Calculated properties

| Crystal | Functional | Bulk modulus B0 [GPa] | experiment |
|---|---|---|---|
| NaCl-type silver monoiodide | DFT (PBEsol) | 47 | bulk modulus 26 GPa (B1, 298 K, high-pressure phase, extrapolated to zero pressure, Birch-Murnaghan fit with K0' assumed 5.4, high-pressure X-ray diffraction) |